Computed values

| crystal | space group | theory | remark | result |
|---|---|---|---|---|
| PtCu3Au | C2/c | DFT-r2SCAN | - | density of states at the Fermi energy 0.30 per eV per atom |
| FeGa3 | P42/mnm | DFT-r2SCAN | - | density of states effective mass for electrons 1.9 m_0; electron effective density of states (Nc) at 300 K 6.4e+19 cm⁻³; E_CB2 − E_CB1 0.00 eV; hole eff. mass 1.6 m_0; mdh* 4.2 m_0; Nv at 300 K 2.2e+20 cm⁻³ |
| La2Pd5Ge | I4mm | DFT-r2SCAN | - | shortest Pd–Ge bond length 2.48 angstrom; shortest La–Pd bond length 3.03 angstrom |
| AgPdO(PO4) | P-1 | DFT-r2SCAN | - | shortest P–O bond length 1.53 angstrom; shortest Pd–O bond length 1.91 angstrom; shortest Ag–O bond length 2.14 angstrom |
| Pd4CuZn5 | P4/mmm | DFT-r2SCAN | - | theoretical energy gap 0.00 eV |
| K2MoO4 | C2/m | DFT-r2SCAN | - | average Bader volume per K atom 19.7 Å³; average Bader volume per Mo atom 11.5 Å³; average Bader volume per O atom 18.8 Å³ |
| Ca4Pu3ZrN8 | R-3m | DFT-r2SCAN | - | V/N 14.6 A^3/atom |
| CrOF | Cmcm | r2SCAN+U+rVV10 | - | ⟨q_Bader⟩(Cr) 1.93 e; ⟨q_Bader⟩(O) -1.22 e; ⟨q_Bader⟩(F) -0.71 e |
| NdPdAs | P63/mmc | DFT-r2SCAN | 4f levels left out | theoretical energy gap 0.00 eV |
| CuAuSe2S2 | P21/m | DFT-r2SCAN | - | hole mass along the b-axis 0.44 m_0; effective mass of holes at 10° to the a-axis 0.72 m_0; hole effective mass at 10° from the c* axis 1.5 m_0 |
| HfVCAs | P-3m1 | DFT-r2SCAN | - | V/N 13.7 A^3/atom |
| ordered VI1.5Br1.5 | Pm | DFT-HSE06 | - | largest sphere-integrated V moment magnitude 1.84 μB |
| AgAuGa4 | P4/mmm | DFT-r2SCAN | - | absorptive part of the interband relative permittivity at 3 eV 8.5; absorptive part of the interband relative permittivity at 5 eV 3.3 |
| TlBaSBr | R3m | r2SCAN+rVV10 | - | E_hull 63 meV/atom; E_coh 3.95 eV/atom; mass per unit volume 5.38 g/cm^3; formation enthalpy with spin-orbit coupling -1.627 eV/atom |
| CaPtTeO6 | P-31c | DFT-r2SCAN | - | hole effective mass in the ab plane 4.4 m_0; hole mass parallel to the c-axis 4.8 m_0 |
| Na3Li2AlF9 | P-3m1 | DFT-r2SCAN | - | formation enthalpy -3.05 eV/atom |
| C18H12N4 | P-1 | r2SCAN+rVV10 | - | C 2p orbital occupancy per atom 2.7; centre of gravity of the occupied C 2p states with respect to the top of the valence band -5.07 eV; H 1s orbital occupancy per atom 0.7; centre of gravity of the occupied H 1s states with respect to the top of the valence band -5.97 eV; N 2p orbital occupancy per atom 3.5; centre of gravity of the occupied N 2p states with respect to the top of the valence band -3.78 eV |
| Rb2K2PdO4 | C2/m | DFT-r2SCAN | - | shortest Pd–O bond length 1.94 angstrom; shortest K–O bond length 2.61 angstrom; shortest Rb–O bond length 2.81 angstrom |
| La2ZnPtO6 | C2/m | r2SCAN shifted to the HSE06 gap | - | lowest photon energy with direct absorption coefficient α_dir ≥ 1 μm⁻¹ 3.82 eV; theoretical absorption onset energy minus bandgap 0.46 eV; lowest photon energy with direct absorption coefficient α_dir ≥ 10 μm⁻¹ 4.10 eV; direct optical absorption coefficient α at λ = 589 nm 0.00 per μm; η_max of an ideal 0.5 μm thick solar cell (direct transitions only) 0.3 % |
| Rb2PaPuO6 | P4/mmm | r2SCAN+U | - | V/N 16.4 A^3/atom |
| BaPt2In | R-3m | DFT-r2SCAN | - | position of the reflectivity dip 460 nm; dip reflectance 39 % |
| FePd3Au2 | Cmmm | DFT-r2SCAN | metallic, and in good metals electrons carry most of the heat | bulk-to-shear modulus ratio 3.95; longitudinal sound velocity 4.05 km s⁻¹; shear wave velocity 1.76 km s⁻¹; average acoustic velocity 1.99 km s⁻¹; characteristic Debye temperature Θ 237 K; amorphous limit of the lattice thermal conductivity 0.68 W/(m K) |
| BaC4O4 | I4/mcm | DFT-r2SCAN | - | bulk modulus B 53 GPa |
| NbRu2Cu | P4/mmm | DFT-r2SCAN | - | bare intraband plasma frequency ħω_p 5.52 eV; lowest unscreened intraband plasma energy over electric-field directions 4.84 eV; lowest volume plasmon energy Ep 22.90 eV; solar absorptivity of the opaque material 35 %; light transmittance τv of a 10 nm layer 8 %; width of the energy range where the principal components of Re ε differ in sign 0.00 eV |